Crystal; Space group; Method; Result
LaPdInGa2; I-4m2; HSE; lowest q = 0 optical phonon frequency ν_opt (minus sign if imaginary) 65.37 cm-1
RbKTl2Cl4; P2/m; LDA; "G_VRH 9.88 GPa; Hill Young's modulus EH 26.27 GPa; Poisson's ratio νH in the Hill approximation 0.330; polycrystalline longitudinal sound velocity 2.909 km s⁻¹; shear sound speed (polycrystalline) 1.466 km s⁻¹; elastic-constant Debye temperature TD 156.7 K"